{"compound": "triclinic CdIn3AsTe4", "space_group": "#1", "system": "neutral Cd-site vacancy, under cadmium-rich conditions", "method": "r2SCAN+rVV10", "ΔEf [eV]": 2.64}
{"compound": "triclinic zirconium molybdenum oxide (Zr2MoO6)", "space_group": "#2", "system": "neutral Mo-site vacancy, under molybdenum-rich conditions", "method": "r2SCAN+U", "ΔEf [eV]": 4.40}
{"compound": "tetragonal Y4Ge2N", "space_group": "#139", "system": "neutral N-site vacancy, under nitrogen-rich conditions", "method": "r²SCAN", "ΔEf [eV]": 3.75}
{"compound": "monoclinic cadmium gallium telluride (Cd3Ga2Te6)", "space_group": "#5", "system": "neutral Te-site vacancy, under tellurium-rich conditions", "method": "r2SCAN+rVV10", "ΔEf [eV]": 2.07}
{"compound": "Y2InN", "space_group": "Cmcm", "system": "neutral N vacancy, N-rich", "method": "r²SCAN", "ΔEf [eV]": 4.21}
{"compound": "triclinic lithium nickel tungsten oxide (Li2NiW2O8)", "space_group": "#2", "system": "neutral W-site vacancy, under tungsten-rich conditions", "method": "r2SCAN+U", "ΔEf [eV]": 12.38}
{"compound": "monoclinic scandium titanium nitride (ScTi2N2)", "space_group": "#12", "system": "neutral N-site vacancy, under nitrogen-rich conditions", "method": "r²SCAN", "ΔEf [eV]": 4.39}
{"compound": "HgCd3As2Br2", "space_group": "Pmma", "system": "neutral Br vacancy, Br-rich", "method": "r²SCAN", "ΔEf [eV]": 2.44}
{"compound": "monoclinic LaGeS3", "space_group": "#14", "system": "neutral S-site vacancy, under sulfur-rich conditions", "method": "r2SCAN+rVV10", "ΔEf [eV]": 1.78}
{"compound": "tetragonal ZrAsSe", "space_group": "#129", "system": "neutral Se-site vacancy, under selenium-rich conditions", "method": "r2SCAN+rVV10", "ΔEf [eV]": 3.22}
{"compound": "beta-TaON", "system": "neutral O-site vacancy, under oxygen-rich conditions", "method": "r²SCAN", "ΔEf [eV]": 5.87}
{"compound": "cubic ruthenium germanide (Ru3Ge7)", "space_group": "#229", "system": "neutral Ru-site vacancy, under ruthenium-rich conditions", "method": "r²SCAN", "ΔEf [eV]": 1.60}
{"compound": "AgIn2AlAs2Te2", "space_group": "P-4m2", "system": "neutral Ag vacancy, Ag-rich", "method": "r2SCAN+rVV10", "ΔEf [eV]": 0.13}
{"compound": "Ca2Au3As", "space_group": "Fmmm", "system": "neutral Ca vacancy, Ca-rich", "method": "r²SCAN", "ΔEf [eV]": 3.04}
{"compound": "monoclinic thallium copper tantalum sulfide (Tl3Cu3Ta2S8)", "space_group": "#5", "system": "neutral S-site vacancy, under sulfur-rich conditions", "method": "r²SCAN", "ΔEf [eV]": 3.37}
{"compound": "chalcopyrite CuGaTe2", "system": "neutral Te-site vacancy, under tellurium-rich conditions", "method": "r2SCAN+rVV10", "ΔEf [eV]": 2.78}
{"compound": "rhombohedral MgFe(CO3)2", "space_group": "#148", "system": "neutral Fe-site vacancy, under iron-rich conditions", "method": "r2SCAN+U", "ΔEf [eV]": 3.73}
{"compound": "NiVO4", "space_group": "C2/m", "system": "neutral O vacancy, O-rich", "method": "r2SCAN+U", "ΔEf [eV]": 0.05}
{"compound": "rhombohedral nickel platinum oxide (NiPtO2)", "space_group": "#166", "system": "neutral O-site vacancy, under oxygen-rich conditions", "method": "r2SCAN+U", "ΔEf [eV]": 3.22}
{"compound": "cubic palladium silicide (Pd2Si)", "space_group": "#225", "system": "neutral Pd-site vacancy, under palladium-rich conditions", "method": "r²SCAN", "ΔEf [eV]": 1.88}
{"compound": "tetragonal Ag2HgSiSe4", "space_group": "#121", "system": "neutral Ag-site vacancy, under silver-rich conditions", "method": "r²SCAN", "ΔEf [eV]": 0.36}
{"compound": "rhombohedral Bi2GeS4", "space_group": "#166", "system": "neutral Ge-site vacancy, under germanium-rich conditions", "method": "r2SCAN+rVV10", "ΔEf [eV]": 1.02}
{"compound": "Cd2Zn3S5", "space_group": "R3m", "system": "neutral Cd vacancy, Cd-rich", "method": "r2SCAN+rVV10", "ΔEf [eV]": 3.60}
{"compound": "monoclinic niobium molybdenum oxide (NbMo2O8)", "space_group": "#12", "system": "neutral O-site vacancy, under oxygen-rich conditions", "method": "r2SCAN+rVV10", "ΔEf [eV]": 4.41}